Formula & Symmetry & Method & Electron band mass [m0] \\
\hline
Lu$_3$U$_2$O$_{10}$ & C2/m & r2SCAN+U & 2.60 \\